Calculated properties

formula & symmetry & case & theory & mean distance from B to 2 O neighbours (for the defect's B) [Å] \\
\hline
quartz (silicon(IV) oxide) & P3$_2$21 & Na–B defect pair ($\mathrm{Na_{i}}$–$\mathrm{B_{Si}}$), C1 geometry, q = 0 & RPBE at r²SCAN's lattice & 1.449 \\